Calculated properties

## ScAlB3 (Cmcm)
r²SCAN results
Drude plasma energy ħΩ_p: 4.72 eV
RMS Fermi velocity: 6.31 ×10⁵ m/s
electrical resistivity times electron MFP: 15.3 ×10⁻¹⁶ Ω m²
lowest plasma frequency ωp: 2.81 eV
maximum Drude plasma frequency: 5.64 eV
ρλ along the most favorable axis: 11.5 ×10⁻¹⁶ Ω m²